PBEsol run on Mg7ZnSeTe7 [Pmm2] finished: longitudinal acoustic velocity (polycrystalline average) = 3.764 km/s, transverse wave speed c_T in a polycrystalline solid = 1.817 km/s, θ_D from elastic constants = 192.2 K
PBEsol run on wurtzite-derived beryllium silicon nitride, substitutional Se on the N site (site 2 of 2), 1-in-32 replacement (remark: doubtful: the cell isn't fully relaxed) finished: net spin magnetization integrated over the cell = 1 μ_B, highest spin magnetic moment among all atomic sites = 0.102 μ_B
HSE06 run on Cd2ZnSe3 [P3m1], (11-20) surface, 4.2 Å film finished: ionization potential (IP) = 6.4 eV
r2SCAN run on TiPt2Ga(10-10) surface [No. 194], film 10.9 angstroms in thickness finished: density of electronic states g(E) within roughly 0.2 eV on either side of the Fermi level = 0.551 states/eV per atom
r²SCAN+D3(BJ)-ATM run on hafnium dioxide(101) surface [No. 137], film 5.8 angstroms in thickness finished: electron affinity = 2.1 eV [experiment: HfO2 (phase not stated): electron affinity 2.7 eV]
r2SCAN run on Sr4As2Te [No. 141], substitutional Sn on the As site, 1-in-8 replacement (remark: doubtful) finished: substitution energy E_sub = 2.7 eV
r2SCAN run on Ta3AlC2 [P63/mmc], Si substituting for C, 1 in 16 finished: substitution energy E_sub = 4.3 eV
RPA@r²SCAN run on Ti6AlSnC2 [Fm-3m] finished: formation enthalpy = -0.6 eV/atom
HISS run on Mg4ZnIn5(101) surface [No. 123], film 6.3 angstroms in thickness (remark: doubtful: it includes the strain energy of another functional's geometry) finished: surface energy = 0.6 J m⁻²
PBEsol run on PbGe3Si14C2 [Pm] finished: formation energy referenced to the R3m phases of Ge2Si7C and Pb2Si7C = 35.49 meV per atom
r²SCAN+rVV10 run on KHBr2 [P63/mmc], (11-20) surface, 5.1 Å film finished: surface energy = 0.1 J m⁻²
optB88-vdW run on RhGa4(001) surface [No. 114], film 6.5 angstroms in thickness finished: density of electronic states g(E) within roughly 0.2 eV on either side of the Fermi level = 0.504 states/eV per atom